Computed values

We ran r²SCAN on Al on Si's site next to Al on Si's site in α-quartz SiO2 [P3221] (charge -1, C1 symmetry, atom: the defect's Al, with 4 O as neighbours) and found that its on-site IFC along the stiffest principal axis (rest of the lattice fixed) is 34.7 eV/Å², its self-force constant along the middle principal axis with the rest of the lattice frozen is 32.7 eV/Å² and its smallest eigenvalue of the on-site force-constant matrix with all other atoms held fixed is 21.2 eV/Å².